Computed values

At the DD-r2SCAN level, the complex formed by Mg substituting for Al and H at an interstitial site in α-Al2O3 (space group R-3c) (spin state with total moment 1 μB for defect charge +1 and 0 μB for defect charge 0, metastable form of the defect at charge +1) (remark: one charge is never the lowest (negative U)) shows a generalised configuration coordinate offset ΔQ between the +1 and 0 charge states of 1.99 amu^½ Å and a largest single-atom relaxation between charge states +1 and 0 of 0.23 angstrom.
At the HSE06 level, C on Si's site next to interstitial F in α-quartz SiO2 (space group P3221) (net spin 0 μB at charge +1 and 1 μB at charge 0) (remark: the same atoms are lower as another defect; it has rearranged away from the named sites) shows a generalised configuration coordinate offset ΔQ between the +1 and 0 charge states of 11.51 amu^½ Å and a largest single-atom relaxation between charge states +1 and 0 of 1.51 angstrom.
According to HSE06, interstitial O near the interface of SiO2 on Si(001) (model 3) (0.1 Å into the Si from interface 1, bonded to 2 Si at charge 0, bonded to 2 Si at charge -2) (remark: one site in one model; one charge is only metastable; its rebonding leaves an atom further out short of a bond; this method missed its lab check; includes rebonding) has a mass-weighted structural difference between the equilibrium geometries in charge states 0 and -2 of 12.8 amu^½ Å.
According to r²SCAN, Au substituting for Ga in β-Ga2O3 (space group C2/m) (6-fold O-coordinated Ga site, mean distance 2.00 Å, total magnetic moment 0 μB for q = +2 and 1 μB for q = +1) has a generalised configuration coordinate offset ΔQ between the +2 and +1 charge states of 2.07 amu^½ Å and a largest single-atom relaxation between charge states +2 and +1 of 0.24 angstrom.
According to HSE06, the complex formed by Sn substituting for Hf and Li at an interstitial site in baddeleyite-type HfO2 (spin state with total moment 1 μB for defect charge 0 and 0 μB for defect charge -1, metastable form of the defect at charge 0) (remark: one charge is never the lowest (negative U)) has a generalised configuration coordinate offset ΔQ between the 0 and -1 charge states of 2.04 amu^½ Å and a largest single-atom relaxation between charge states 0 and -1 of 0.20 angstrom.
At the HSE06 level, Se substituting for O in bixbyite In2O3 (space group Ia-3) (spin state with total moment 1 μB for defect charge +3 and 0 μB for defect charge +2, metastable form of the defect at charge +3) (remark: it has rearranged away from the named sites; one charge is never the lowest (negative U)) shows a generalised configuration coordinate offset ΔQ between the +3 and +2 charge states of 2.99 amu^½ Å and a largest single-atom relaxation between charge states +3 and +2 of 0.23 angstrom.
At the DD-r2SCAN level, the complex formed by O substituting for C and H at an interstitial site in 4H-SiC (at a hexagonal (h) C lattice site, total spin moment 0 μB in the +3 charge state and 1 μB in the +2 charge state) (remark: one charge is never the lowest (negative U); the pair isn't bound at some charges) shows a generalised configuration coordinate offset ΔQ between the +3 and +2 charge states of 4.14 amu^½ Å and a largest single-atom relaxation between charge states +3 and +2 of 0.85 angstrom.
At the DD-r2SCAN level, Ag on Sn's site in rutile SnO2 (space group P42/mnm) (net spin 0 μB at charge +1 and 1 μB at charge 0) shows a generalised configuration coordinate offset ΔQ between the +1 and 0 charge states of 1.56 amu^½ Å and a largest single-atom relaxation between charge states +1 and 0 of 0.17 angstrom.
According to DD-r2SCAN, Pd substituting for Ti in rutile (TiO2) (spin magnetic moments of 1 and 2 μB in charge states -1 and -2, respectively) (remark: depends on the cell's size) has a generalised configuration coordinate offset ΔQ between the -1 and -2 charge states of 1.91 amu^½ Å and a largest single-atom relaxation between charge states -1 and -2 of 0.14 angstrom.
At the HSE06 level, the complex formed by Al substituting for Si and C substituting for Si in β-Si3N4 (space group P63/m) (spin magnetic moments of 2 and 1 μB in charge states +1 and 0, respectively) (remark: the same atoms are lower as another defect) shows a generalised configuration coordinate offset ΔQ between the +1 and 0 charge states of 1.55 amu^½ Å and a largest single-atom relaxation between charge states +1 and 0 of 0.29 angstrom.
At the r²SCAN level, Sb substituting for Hf in hafnon (HfSiO4) (spin magnetic moments of 0 and 1 μB in charge states -3 and -4, respectively) (remark: one charge is never the lowest (negative U)) shows a generalised configuration coordinate offset ΔQ between the -3 and -4 charge states of 3.75 amu^½ Å and a largest single-atom relaxation between charge states -3 and -4 of 0.27 angstrom.
At the r²SCAN level, Zr on C's site in C (space group Fd-3m) (net spin 0 μB at charge 0 and 1 μB at charge -1) shows a generalised configuration coordinate offset ΔQ between the 0 and -1 charge states of 4.41 amu^½ Å and a largest single-atom relaxation between charge states 0 and -1 of 0.43 angstrom.
According to HISS, Y substituting for Zr in hafnium zirconium oxide HfZrO4 (space group Pc) (spin magnetic moments of 1 and 0 μB in charge states 0 and -1, respectively) (remark: the same atoms are lower as another defect) has a generalised configuration coordinate offset ΔQ between the 0 and -1 charge states of 3.32 amu^½ Å and a largest single-atom relaxation between charge states 0 and -1 of 0.17 angstrom.
At the DD-r2SCAN level, Sc substituting for Zr in monoclinic ZrO2 (space group P21/c) (spin state with total moment 2 μB for defect charge +1 and 1 μB for defect charge 0, metastable form of the defect at charge 0) (remark: the same atoms are lower as another defect) shows a generalised configuration coordinate offset ΔQ between the +1 and 0 charge states of 2.75 amu^½ Å and a largest single-atom relaxation between charge states +1 and 0 of 0.22 angstrom.
According to HSE06, interstitial H near the interface of SiO2 on GaN(1-100) (3.3 Å into the amorphous SiO2 from interface 1, bonded to 1 O at charge +1, bonded to 1 Si at charge -1) (remark: one site in one model; one charge is only metastable; its depth differs with its charge; this method missed its lab check; includes rebonding) has a mass-weighted structural difference between the equilibrium geometries in charge states +1 and 0 of 5.8 amu^½ Å.
At the HSE06 level, interstitial H near the SiO2 interfaces with the +c and −c polar faces of 4H-SiC (interface model 3) (4.9 Å deep on the 4H-SiC side of interface 1, Si-face 4H-SiC(0001)/SiO2, 1 C + 1 Si bonds at q = +1, 3 Si bonds at q = -1) (remark: one site in one model; this method missed its lab check; includes rebonding) shows a mass-weighted structural difference between the equilibrium geometries in charge states +1 and -1 of 2.8 amu^½ Å.
At the HSE06 level, extra O atom at an interstitial site near the amorphous Al2O3/amorphous InGaZn4O7 interface (4.3 Å into the amorphous InGaZn4O7 from interface 1, bonded to 1 Ga + 1 In + 2 Zn at charge 0, bonded to 2 Al + 1 In + 1 Zn at charge -2) (remark: one site in one model; the glass itself may hold the carrier; includes a wider rearrangement of the stack; the defect moves or rebonds away from this site; not converged with the cell's size; its depth differs with its charge; this method missed its lab check; includes rebonding) shows a mass-weighted structural difference between the equilibrium geometries in charge states 0 and -2 of 26.4 amu^½ Å.
At the HSE06 level, Co on Zn's site in zinc-blende ZnS (space group F-43m) (net spin 3 μB at charge 0 and 2 μB at charge -1) shows a generalised configuration coordinate offset ΔQ between the 0 and -1 charge states of 2.09 amu^½ Å and a largest single-atom relaxation between charge states 0 and -1 of 0.15 angstrom.
According to r²SCAN, Pb substituting for Cd in cubic CdTe (spin magnetic moments of 0 and 1 μB in charge states +2 and +1, respectively) (remark: one charge would lose its carrier to a band) has a generalised configuration coordinate offset ΔQ between the +2 and +1 charge states of 3.10 amu^½ Å and a largest single-atom relaxation between charge states +2 and +1 of 0.10 angstrom.
According to HSE06, O_i near the m-ZrO2(001)/a-SiO2 interface (2.4 Å into the monoclinic ZrO2 from interface 1, bonded to 1 O at charge +2, bonded to 1 Si + 1 Zr at charge -2) (remark: one site in one model; the defect moves or rebonds away from this site; this method missed its lab check; includes rebonding) has a mass-weighted structural difference between the equilibrium geometries in charge states 0 and -2 of 10.3 amu^½ Å.
According to HSE06, near-interface Hf_Si in the HfO2/Si(001) system (8.1 Å into the Si from interface 2, the lower (001) face of Si against HfO2, at a site bonded to 4 Si) (remark: one site in one model; one charge is only metastable; includes a wider rearrangement of the stack; its depth differs with its charge; includes rebonding) has a mass-weighted structural difference between the equilibrium geometries in charge states +2 and 0 of 29.4 amu^½ Å.
According to HISS, the complex formed by Be substituting for Ga and a vacant Ga site in wurtzite GaN (spin state with total moment 3 μB for defect charge -1 and 2 μB for defect charge -2, metastable form of the defect at charge -2) (remark: the spin is unsure) has a generalised configuration coordinate offset ΔQ between the -1 and -2 charge states of 1.81 amu^½ Å and a largest single-atom relaxation between charge states -1 and -2 of 0.12 angstrom.
According to HSE06, Al substituting for B in hexagonal BN (spin magnetic moments of 1 and 0 μB in charge states -1 and -2, respectively) (remark: one charge is never the lowest (negative U)) has a generalised configuration coordinate offset ΔQ between the -1 and -2 charge states of 2.06 amu^½ Å and a largest single-atom relaxation between charge states -1 and -2 of 0.20 angstrom.
At the DD-r2SCAN level, Ni substituting for La in hexagonal La2O3 (spin magnetic moments of 6 and 5 μB in charge states +3 and +2, respectively) (remark: the same atoms are lower as another defect; the spin is unsure) shows a generalised configuration coordinate offset ΔQ between the +3 and +2 charge states of 3.40 amu^½ Å and a largest single-atom relaxation between charge states +3 and +2 of 0.16 angstrom.
According to DD-r2SCAN, a vacant As site in cubic BAs (spin magnetic moments of 0 and 1 μB in charge states +1 and 0, respectively) (remark: the same atoms are lower as another defect) has a generalised configuration coordinate offset ΔQ between the +1 and 0 charge states of 0.78 amu^½ Å and a largest single-atom relaxation between charge states +1 and 0 of 0.04 angstrom.
At the HSE06 level, the complex formed by N substituting for O and H at an interstitial site in zincite (ZnO) (spin magnetic moments of 1 and 0 μB in charge states +3 and +2, respectively) (remark: one charge is never the lowest (negative U); the pair isn't bound at some charges) shows a generalised configuration coordinate offset ΔQ between the +3 and +2 charge states of 3.11 amu^½ Å and a largest single-atom relaxation between charge states +3 and +2 of 0.20 angstrom.
At the HSE06 level, an interstitial O atom near the interface of a HfSiO4 layer on Si(001) (0.5 Å from interface 2 into the Si, lower (001) Si face in contact with HfSiO4, 3×Si bonds for Q = +2, 2×Si bonds for Q = -2) (remark: one site in one model; a metastable level; its rebonding leaves an atom further out short of a bond; this method missed its lab check) shows a mass-weighted structural difference between the equilibrium geometries in charge states -1 and -2 of 1.8 amu^½ Å.
At the HSE06+D3(BJ) level, an S vacancy in the near-interface region of amorphous HfO2 on a single WS2 layer (1.5 Å deep in single-layer WS2 (interface 2), W-coordinated site, CN = 3) (remark: one site in one model; one charge is only metastable; this method missed its lab check) shows a mass-weighted structural difference between the equilibrium geometries in charge states -1 and -2 of 5.4 amu^½ Å.
According to DD-r2SCAN, W substituting for Al in wurtzite AlN (space group P63mc) (spin magnetic moments of 2 and 3 μB in charge states +1 and 0, respectively) (remark: the spin is unsure) has a generalised configuration coordinate offset ΔQ between the +1 and 0 charge states of 3.91 amu^½ Å and a largest single-atom relaxation between charge states +1 and 0 of 0.26 angstrom.
According to HSE06, the complex formed by an Au substitutional and C at an interstitial site in diamond cubic Si (space group Fd-3m) (spin magnetic moments of 2 and 1 μB in charge states +1 and 0, respectively) (remark: the same atoms are lower as another defect; the spin is unsure) has a generalised configuration coordinate offset ΔQ between the +1 and 0 charge states of 1.48 amu^½ Å and a largest single-atom relaxation between charge states +1 and 0 of 0.09 angstrom.
At the HSE06 level, N on O's site near the interface of Al2SiO5 on GaN(0001) (0.8 Å into the amorphous Al2SiO5 from interface 1, the Ga face, (0001), of GaN against Al2SiO5, at a site bonded to 2 Al + 1 Ga) (remark: one site in one model; not converged with the cell's size; this method missed its lab check; includes rebonding) shows a mass-weighted structural difference between the equilibrium geometries in charge states +2 and 0 of 11.5 amu^½ Å.
At the HSE06 level, N substituting for O in magnesium oxide MgO (space group Fm-3m) (spin magnetic moments of 1 and 2 μB in charge states +2 and +1, respectively) (remark: one charge is never the lowest (negative U)) shows a generalised configuration coordinate offset ΔQ between the +2 and +1 charge states of 4.81 amu^½ Å and a largest single-atom relaxation between charge states +2 and +1 of 0.76 angstrom.